{"compound": "trigonal BiInSr", "space_group": "P3m1", "method": "WC", "remark": "without LO-TO splitting", "maximum zone-center phonon frequency (no LO-TO splitting) [cm⁻¹]": 123}
{"compound": "tetragonal Ag₃ZrSc₂", "space_group": "P4/mmm", "method": "GGA-PBEsol", "remark": "without LO-TO splitting", "maximum zone-center phonon frequency (no LO-TO splitting) [cm⁻¹]": 203}